Computed values

Crystal & Symmetry & Theory & Bulk modulus B0 [GPa] \\
\hline
La₂SbSe & No. 166 & PBEsol & 66 \\
Sr₂CN₂F₂ & No. 164 & PBEsol & 67 \\